amorphous InGaZnO4, Zn atom (bonded to 4 O; 2.40 Å from the defect) at interstitial H (charge -1; as a hydroxyl; nearest metals Zn at 2.4 Å, Zn at 2.4 Å, Zn at 2.5 Å, In at 2.7 Å and Ga at 2.8 Å) | r2SCAN meta-GGA (remark: such values missed their lab check; a learned potential made the glass; metals trap two of the electrons, and in HSE06 such forms are almost never as stable as charge +1; includes a lasting rearrangement of the glass) | ⁶⁷Zn quadrupolar coupling constant C_Q -28.7 MHz | quadrupolar asymmetry parameter ηQ 0.54